Q: What does rev-vdW-DF2 give for InSb2Se4 [C2/m]?
A: The N(E) within ~0.4 eV of E<sub>F</sub> is 0.379 states/eV per atom.

Task: estimate the HSE06 result for the neutral point defect v<sub>Zn</sub> in Zr<sub>3</sub>Pd<sub>3</sub>Zn<sub>2</sub>Al [Amm2, #38] (27-atom cell).
Answer: N(E) within ~0.4 eV of E<sub>F</sub> 0.510 states/eV per atom

Task: estimate the HSEsol result for Ga substituting for Sn in La2Pt3Al4Sn [P-4m2] (1 in 4).
Answer: N(E) within ~0.4 eV of E<sub>F</sub> 0.490 states/eV per atom

Task: estimate the optB88-vdW result for TiRh<sub>3</sub>In<sub>2</sub> [P4/mmm, #123].
Answer: N(E) within ~0.4 eV of E<sub>F</sub> 0.581 states/eV per atom